When monoclinic BeP₂ (P2₁/c, monoclinic) ((010)-plane biaxial strain: +1%, cell clamped out of plane) is calculated with HSE06, the calculated minimum direct band gap is 1.874 eV, the strain-induced change in total energy is 2.124 meV/atom and the average in-plane stress (tensile positive) is 2.171 GPa.

We ran GW (G₀W₀@r2SCAN) on tetragonal O₄Sn₃Zn (P4mm, tetragonal) and found that its calculated minimum direct band gap is 1.946 eV.

When cubic AuNa₃Te₂ (I4₁32, cubic) is calculated with mBEEF, the calculated minimum direct band gap is 2.752 eV.

When tetragonal Al₂Co₂FeRuTi₂ (P-4m2, tetragonal) is calculated with HSE06 (remark: doubtful), the calculated minimum direct band gap is 1.057 eV.

When tetragonal AsCsN₂Zn₄ (P4/mmm, tetragonal) is calculated with HSE06, the calculated minimum direct band gap is 0.252 eV.

We ran DSH on tetragonal AgBGeS₄ (I-4, tetragonal) and found that its calculated minimum direct band gap is 3.516 eV.

We ran r²SCAN on Ga2PN (Amm2) and found that its calculated minimum direct band gap is 0.189 eV.

When orthorhombic BaCuS₂TeY (Cmcm, orthorhombic) (same cell size and shape as BaLaCuS₂Te) is calculated with HSE06, the calculated minimum direct band gap is 1.513 eV.